Simulation summary

When orthorhombic Y₂GaSn₂Bi (Amm2, no. 38) is calculated with PET-OMAD-S (machine-learned potential), the Hill-averaged shear modulus G_H is 19.49 GPa, the E_Hill is 52.85 GPa, the isotropic Poisson ratio (VRH) is 0.356, the longitudinal acoustic velocity (polycrystalline average) is 3.396 km/s, the S-wave velocity of the polycrystalline material is 1.605 km/s and the elastic-constant Debye temperature T_D is 183.0 K.

When tetragonal BaPbGe₂O₆ (P4/mmm, no. 123) is calculated with DFT-PBEsol (remark: doubtful), the N(E) within ~0.2 eV of E_F is 0.032 states/eV per atom.

When trigonal Se (P3221) (at 2 GPa) is calculated with r2SCAN+D3(BJ), the relative volume variation is -9.586 %.

When CuGaSTe (I212121) is calculated with DFT-PBE (remark: doubtful: the gap is so narrow that the bands may be inverted), the effective mass of electrons is 0.04 m_0.